First-principles data

[MACE-MPA-0 (machine-learned potential)] hexagonal indium(III) phosphate in P6_222: enthalpy of formation = -2.09 eV/atom
[rVV10] orthorhombic FePt2Mn in Pmmm (remark: not the ground state): enthalpy of formation = -0.19 eV/atom
[DFT-HSE06] HgCd4Se2Te3 in R3m: enthalpy of formation = -0.57 eV/atom
[DFT-r2SCAN] PtHg4Cu3 in Pmmm: enthalpy of formation = 0.14 eV/atom